1. isolated neutral He–Bi atom pair, for the lowest-energy unrestricted determinant found: scalar-relativistic r2SCAN 2M_S at R = 1.4 Å 1, 2M_S at R = 1.5 Å 1, 2M_S at R = 1.6 Å 1, 2M_S at R = 1.8 Å 1, 2M_S at R = 2 Å 3, 2M_S at R = 2.2 Å 3
2. amorphous SiO2 with 4.1 OH per nm², band of the Mo-Cl stretch of Cl bonded to Mo (mixed with the skeletal bend at Mo bonded to three Cl and two O; one mode per cell) at the reacting site after the step O-H* + O-MoCl4* → (O)2MoCl3* + HCl (earlier: MoCl5 binds at O-H and loses Cl as HCl), 1.5 nm² cell: r2SCAN+rVV10 (remark: such values missed their lab check in r2SCAN+rVV10; one small patch, and a learned potential made the glass; the product may have lower forms; less sure, as it couples to atoms that were held) harmonic vibrational frequency 420 cm^-1, harmonic freq. (deuterated, H → D) 419 cm^-1
3. amorphous InGaZnO₄, Ga atom (neighbours O at 1.79, 1.85, 1.88 and 1.92 Å; nearest metal Ga at 3.09 Å; 2.33 Å from the defect) at interstitial H (charge +1; as a hydroxyl; nearest metals Zn at 2.2 Å, Ga at 2.3 Å, In at 2.4 Å, In at 2.6 Å and Zn at 2.7 Å): HSE06 on r2SCAN geometries (remark: such values missed their lab check; a learned potential made the glass; the sign means little, as η is near 1) C_Q (e²qQ/h) of ⁷¹Ga 21.1 MHz, ηQ 0.94
4. cubic In₂O₃, Ni dopant on an In site (NiIn), ground-state configuration in each charge state: DFT-r2SCAN (remark: not checked against measurements) ε(0/+) − Ev 0.95 eV, shift per unit pressure of the (+1/0) defect level measured from the valence band edge, ET − EV 15 meV/GPa, pressure coefficient of EC − ε(+1/0) 19 meV/GPa
5. monoclinic ZrO2 [P21/c], Hg on Zr's site, net spin 0 μB at charge 0 and 1 μB at charge -1, in a metastable form at charge 0: HISS (remark: a lower electronic state was found; one charge is never the lowest (negative U); the host also self-traps holes; such values missed their lab check) vertical valence-band-to-defect transition energy, initial charge 0 2.72 eV
6. an adlayer of SiH3 on Si-terminated tetragonal MoSi2(112), 1.24 nm² cell: rev-vdW-DF2 work function at a coverage of 4.8 per nm² 4.80 eV, layer-averaged Bader charge of the adsorbates at a surface density of 4.8 nm⁻² -0.02 e, work function at a coverage of 5.6 per nm² 4.79 eV, layer-averaged Bader charge of the adsorbates at a surface density of 5.6 nm⁻² -0.04 e, work function at a coverage of 6.5 per nm² 4.82 eV, layer-averaged Bader charge of the adsorbates at a surface density of 6.5 nm⁻² -0.05 e
7. elementary step CHCHCCHO* + * → CHCHCCH* + O* on Cu(111): harmonic transition-state theory on optB88-vdW//rev-vdW-DF2 (remark: the same calculation in rev-vdW-DF2 missed its lab check on barriers) lg(k_fwd/s⁻¹) at 200 °C -6.9, lg(k_fwd/s⁻¹) at 300 °C -3.4, lg(k_fwd/s⁻¹) at 400 °C -0.9, lg(k_rev/s⁻¹) at 300 °C, site-normalised, unit coverages 4.7
8. iridium silicide IrSi [Pnma, orthorhombic], (111) facet, outer planes as cut: Ir/Si/Ir/Si2 at depths of 0.0/0.8/1.1/1.2 Å, axes: 5.6 × 3.3 × 6.3 Å: r2SCAN+rVV10//rev-vdW-DF2 (remark: not checked against measurements) surface energy γ 2.35 J/m²
9. wurtzite GaN [P6₃mc, hexagonal], B–N complex (B(Ga)–Nᵢ), charge 0, spin 1/2, about Cs symmetry, nucleus: N with 1 N at 1.35 Å and 3 Ga at 1.94 to 2.01 Å, 1.35 Å from the atom with the most spin: r2SCAN on HSE06 geometries (remark: in a test radical the isotropic part was over 25% off the all-electron value) a_iso(¹⁴N) 14.6 MHz, nitrogen-14 anisotropic hyperfine parameter (A∥ − a)/2 12.3 MHz
10. N₂OSi₂ [Cmc2₁, orthorhombic], Ge dopant on a Si site (GeSi), charge -1, spin 1/2, about C1 symmetry, nucleus: N with 2 Si at 1.66 to 1.67 Å and 1 Ge at 1.95 Å, 1.95 Å from the atom with the most spin: r2SCAN on HSE06 geometries (remark: this charge is never the stable one) ¹⁴N nuclear quadrupole coupling constant -1.86 MHz, Voronoi spin population of the atom 0.179 electrons
11. intermetallic NiAl [Pm3̄m, cubic], C at an interstitial site (Cᵢ), minimum-energy position, 2 Ni and 4 Al around C, diamond as the C reservoir: DFT-r2SCAN (remark: not checked against measurements) solution energy without ZPE correction 3.12 eV
12. the (32-51) twin boundary in WC-type TaN: DFT-r2SCAN (remark: not checked against measurements) GB energy 2.971 J/m², excess volume normalized by grain boundary area 0.42 Å